Computed values

Within DD-PBE0 on HSE06 geometries, Ti in an interstitial position in wurtzite gallium(III) nitride (charge +3, spin 1/2, about Cs symmetry, nucleus: Ga with 4 N at 1.83 to 2.21 Å, 1 Ti at 2.46 Å and 3 Ga at 2.63 to 2.72 Å, 2.46 Å from the atom with the most spin) is found to have a CQ(⁶⁹Ga) of -57.8 MHz and a N↑ − N↓ in the atom's Voronoi cell of 0.034 electrons.